- YbPtGe (#62): r²SCAN+D3(BJ)-ATM DOS within ~0.4 eV of EF 3.648 states/eV per atom
- HgGa2S2Se2 (P1), neutral Hg vacancy, 35-atom cell, from the pure elements: PBEsol E_f 2.22 eV
- K2CaBr4 (#12), (100) surface plane, 12.2 Å thin film: N12-SX electron affinity (EA) 1.46 eV
- Y8Au4MgInGa2 (#10): r2SCAN DOS within ~0.4 eV of EF 0.668 states/eV per atom
- CrPd9Ag2 (#123), iron on the chromium site, site fraction 1/4: r2SCAN (remark: not the ground state) DOS within ~0.4 eV of EF 0.996 states/eV per atom, spin polarization ratio near the Fermi energy 11.37 %, maximum atom-resolved spin moment 3.563 μB
- CaTlI3 (P21/m): vdW-DF-cx harmonic mean of the directional hole effective masses 0.731 m_e
- La2Sc2Sb2P (I4/mmm), (100) surface, 7.2 Å film: r²SCAN+SOC (remark: doubtful: it includes the strain energy of another functional's geometry) surface energy γ 0.83 J/m²
- Hf2Au2In (#136): vdW-DF-cx DOS within ~0.4 eV of EF 0.559 states/eV per atom
- HfNi6Si4 (P-6m2), neutral H interstitial, 33-atom cell: PBEsol DOS within ~0.4 eV of EF 0.448 states/eV per atom
- Ba2VPO7 (#8), neutral oxygen vacancy defect (site 1 of 5), calculated in a cell of 33 atoms: r2SCAN computed energy gap between occupied and unoccupied states 0.990 eV
- Na3MgHP2O8 (#2), germanium on the phosphorus site, site fraction 1/6: r²SCAN+rVV10 M_tot per cell 1 μB, maximum atom-resolved spin moment 0.561 μB
- SrMgZnCuSi2 (#12): r2SCAN DOS within ~0.4 eV of EF 0.344 states/eV per atom, energy relative to the composition-weighted average of SrMgZn2Si2 and SrMgCu2Si2 in their P-3m1 forms 5.294 meV atom⁻¹
- Zr2AuGe2 (#127), (100) surface plane, 6.8 Å thin film: HSE06 E_vac − EF 3.42 eV
- ZrVRh6 (#123): HSE06 DOS within ~0.4 eV of EF 0.492 states/eV per atom
- MgRuO4 (P21/c): MS0 (remark: doubtful: it includes the strain energy of another functional's geometry) formation energy per atom -1.52 eV/atom
- LaYAgAl (#216): optB88-vdW DOS within ~0.4 eV of EF 0.927 states/eV per atom
- CuF3 (P6322), neutral Cu vacancy, 24-atom cell: PBEsol maximum atom-resolved spin moment 0.763 μB
- MgAg2SnTe4 (I-4), Cu substituting for Ag (site 2 of 2), 1 in 8: PBEsol energy of substitution 0.16 eV
- ZrCoSi (P4/nmm): HSE06 (remark: doubtful: it includes the strain energy of another functional's geometry) formation energy per atom -0.75 eV/atom
- CrFe2Rh (#139), (100) surface plane, 5.4 Å thin film: PBEsol (remark: doubtful) avg. NN distance rNN 2.474 Å, extent of the slab's atomic coordinates along the surface normal 3.515 Å, shortest interatomic distance 2.441 Å
- ZrFe2Si (#225), neutral iron antisite on the silicon site, 32-atom host supercell, chemical potentials taken from the elemental phases: MACE-MPA-0 (machine-learned potential) E_f 1.87 eV
- Cu2CdSnS2Se2 (#42), gallium on the tin site, site fraction 1/4: rMS-RPBEl (remark: doubtful: it includes the strain energy of another functional's geometry) energy of substitution -0.55 eV
- ZrRh3Zn2 (#164), vanadium on the zirconium site, site fraction 1/6: PBEsol DOS within ~0.4 eV of EF 0.399 states/eV per atom
- CaMgAg5 (#119): PBEsol (remark: without LO-TO splitting) top zone-centre optical mode 292 cm⁻¹
- lithium niobate-type MgTiO3, sodium on the titanium site, site fraction 1/8: LAK computed widest band gap in the vicinity of the Fermi level 2.582 eV, computed energy gap between occupied and unoccupied states 0.932 eV [expt.: undoped MgTiO3 (geikielite, R-3): band gap 3.7 eV]
- NbV4Pt5 (P4/mmm), Fe substituting for Pt (site 3 of 3), 10% Fe: LDA DOS within ~0.4 eV of EF 0.897 states/eV per atom
- V4Co4Si3Ge (#215): SevenNet-l3i5 (machine-learned potential) isotropic aggregate VS 2.529 km s⁻¹, θD from elastic constants 357.5 K
- LiLaC2O6 (#15), neutral lithium antisite on the lanthanum site, 40-atom host supercell, chemical potentials taken from the elemental phases: HSE06 (remark: doubtful: it includes the strain energy of another functional's geometry) E_f 10.60 eV
- TiNbS4 (P2/m): LDA DOS within ~0.4 eV of EF 0.442 states/eV per atom, energy relative to the composition-weighted average of TiS2 and NbS2 in their P-3m1 forms -0.819 meV atom⁻¹
- NpAsS (P4/nmm): r2SCAN formation energy per atom -1.62 eV/atom
- Ti6C2N (P42/mnm), (101) surface, 8.7 Å film: PBEsol computed band gap Eg 0.00 eV
- ZrIrSb (#111): LAK (remark: doubtful: it includes the strain energy of another functional's geometry) formation energy per atom -0.81 eV/atom